Calculated properties

crystal  system  functional  remark  shortest bond from adsorbate O to surface Ir [Å]  O-O bond length within the adsorbate [Å]  O-H bond length within the adsorbate [Å]
OOH adsorbed on Ir(111) with an O precoverage of 9.7 nm⁻²  1.03 nm² cell  rev-vdW-DF2  the layer rearranges into a higher form than its reference, and a lower one may exist; the search may have missed a lower arrangement of the layer  1.98  1.44  0.98